Computed values

aqueous [Cr(C5H7O2)(H2O)4]²⁺ (octahedral, quartet, ligand bound by 2 carbonyl O; ligand, in any protonation state: acetylacetonate) was studied in B3LYP-D4/C-PCM with no outer waters, where its largest harmonic vibrational wave number ν̃ equals 3801 cm⁻¹.
Within B3LYP-D4/C-PCM with no outer waters, [Cu(C6H4N3)(H2O)4]+ in aqueous media (square pyramidal, doublet, ligand bound by 1 ring N; ligand, in any protonation state: benzotriazole) is found to have a largest harmonic vibrational wave number ν̃ of 3835 cm⁻¹.
Within B3LYP-D4/C-PCM with no outer waters, the aqueous [Sc(HO2)3(H2O)3] complex (distorted dodecahedral, singlet, ligand bound by 3 O and 2 OH, protonated at O and coordinated O ×2; ligand, in any protonation state: peroxide) is found to have a largest harmonic vibrational wave number ν̃ of 3834 cm⁻¹.
Ga(NO2)(H2O)5²⁺ (aq) (octahedral, singlet, ligand bound by 1 O; ligand, in any protonation state: nitrite) was studied in B3LYP-D4/C-PCM with no outer waters, where its largest harmonic vibrational wave number ν̃ equals 3785 cm⁻¹.
[Au(C2H3N3)(H2O)]+ in aqueous media (linear, singlet, ligand bound by 1 ring N, protonated at ring N; ligand, in any protonation state: 1,2,4-triazole) was studied in B3LYP-D4/C-PCM with no outer waters, where its largest harmonic vibrational wave number ν̃ equals 3774 cm⁻¹.
the aqueous [VO3F]²⁻ ion (four-coordinate tetrahedral, total spin 0) was studied in B3LYP-D4/C-PCM with no outer waters, where its largest harmonic vibrational wave number ν̃ equals 901 cm⁻¹.
[P(OH)4]+ in aqueous media (four-coordinate tetrahedral, total spin 0) was studied in B3LYP-D4/C-PCM with no outer waters, where its largest harmonic vibrational wave number ν̃ equals 3696 cm⁻¹.
the aqueous [SnCl4]²⁻ ion (distorted seesaw, singlet) was studied in B3LYP-D4/C-PCM with no outer waters, where its largest harmonic vibrational wave number ν̃ equals 230 cm⁻¹.
SiF(OH)4⁻ (aq) (trigonal-bipyramidal coordination, total spin 0) was studied in B3LYP-D4/C-PCM with no outer waters, where its largest harmonic vibrational wave number ν̃ equals 3833 cm⁻¹.
Within B3LYP-D4/C-PCM with no outer waters, Fe(C6H5N3)(H2O)5²⁺ (aq) (octahedral, quintet, ligand bound by 1 ring N, protonated at ring N; ligand, in any protonation state: benzotriazole) is found to have a largest harmonic vibrational wave number ν̃ of 3832 cm⁻¹.
Within B3LYP-D4/C-PCM with no outer waters, the aqueous [Ce(C3H2O4)(OH)(H2O)6] complex (dodecahedral, doublet, ligand bound by 1 carboxyl O; ligand, in any protonation state: malonate) is found to have a largest harmonic vibrational wave number ν̃ of 3840 cm⁻¹.
Within B3LYP-D4/C-PCM with no outer waters, Ni(C6H5N3)(H2O)5²⁺ (aq) (octahedral, triplet, ligand bound by 1 ring N, protonated at ring N; ligand, in any protonation state: benzotriazole) is found to have a largest harmonic vibrational wave number ν̃ of 3822 cm⁻¹.
Within B3LYP-D4/C-PCM with no outer waters, the aqueous [Zn(C2H3O2)2(H2O)4] complex (octahedral, singlet, ligand bound by 2 carboxyl O; ligand, in any protonation state: acetate) is found to have a largest harmonic vibrational wave number ν̃ of 3832 cm⁻¹.
Within B3LYP-D4/C-PCM with no outer waters, ZrCl2(OH)3(H2O)⁻ (aq) (singlet octahedral complex) is found to have a largest harmonic vibrational wave number ν̃ of 3834 cm⁻¹.
CrF2(OH)2(H2O)2⁻ (aq) (geometry: octahedral, multiplicity: 4) was studied in B3LYP-D4/C-PCM with no outer waters, where its largest harmonic vibrational wave number ν̃ equals 3822 cm⁻¹.
[FeCl2(H2O)4]+ in aqueous media (total spin 5/2 in an octahedral environment) was studied in B3LYP-D4/C-PCM with no outer waters, where its largest harmonic vibrational wave number ν̃ equals 3810 cm⁻¹.
C2H8NO⁺(aq) (singlet, protonated at alcohol O and amine N; ligand, in any protonation state: ethanolamine) was studied in B3LYP-D4/C-PCM with no outer waters, where its largest harmonic vibrational wave number ν̃ equals 3797 cm⁻¹.
[Ni(NO2)(H2O)4]+ in aqueous media (distorted octahedral, triplet, ligand bound by 2 O; ligand, in any protonation state: nitrite) was studied in B3LYP-D4/C-PCM with no outer waters, where its largest harmonic vibrational wave number ν̃ equals 3822 cm⁻¹.
Within B3LYP-D4/C-PCM with no outer waters, La(C2H4O7P2)(H2O)5⁻ (aq) (distorted dodecahedral, singlet, ligand bound by 3 phosphoryl O, protonated at alcohol O; ligand, in any protonation state: 1-hydroxyethane-1,1-diphosphonate) is found to have a largest harmonic vibrational wave number ν̃ of 3839 cm⁻¹.
the aqueous [ReOF5(H2O)] complex (pentagonal-bipyramidal geometry, singlet state) was studied in B3LYP-D4/C-PCM with no outer waters, where its largest harmonic vibrational wave number ν̃ equals 3734 cm⁻¹.
the aqueous [MnO2(OH)2] complex (tetrahedral, doublet) was studied in B3LYP-D4/C-PCM with no outer waters, where its largest harmonic vibrational wave number ν̃ equals 3689 cm⁻¹.
[Cu(CH4N2S)(H2O)3]+ in aqueous media (distorted tetrahedral, singlet, ligand bound by 1 S; ligand, in any protonation state: thiourea) was studied in B3LYP-D4/C-PCM with no outer waters, where its largest harmonic vibrational wave number ν̃ equals 3839 cm⁻¹.
Within B3LYP-D4/C-PCM with no outer waters, the aqueous [WO2(C2H4O2)2(OH)2] complex (distorted octahedral, singlet, ligand bound by 2 carboxyl O, protonated at carboxyl O ×2; ligand, in any protonation state: acetate) is found to have a largest harmonic vibrational wave number ν̃ of 3768 cm⁻¹.
Within B3LYP-D4/C-PCM with no outer waters, the aqueous [Co(C3H2O4)2(H2O)2]²⁻ ion (octahedral, quartet, ligand bound by 4 carboxyl O; ligand, in any protonation state: malonate) is found to have a largest harmonic vibrational wave number ν̃ of 3833 cm⁻¹.